Simulation summary

Formula	Symmetry	Functional	Lowest Γ-point phonon frequency excluding acoustic modes (imaginary reported as negative) [cm-1]
BiNiO$_{3}$ (bismuth nickelate)	Pm$\bar{3}$m	SevenNet-l3i5 (machine-learned potential)	-179.2